PdPt6Mo in P4/mmm, gallium at the platinum position (Ga(Pt)) (next to 4 Pd and 8 Pt), 1 out of 24
functional: PBEsol+DMFT
max. long-lived d moment (PM state): 0.269 μB
largest instantaneous d-shell magnetic moment: 1.812 μB

Au3TiMg2 in P4/mmm
functional: PBEsol+DMFT
max. long-lived d moment (PM state): 0.648 μB
largest instantaneous d-shell magnetic moment: 1.751 μB
effective mass enhancement: 1.516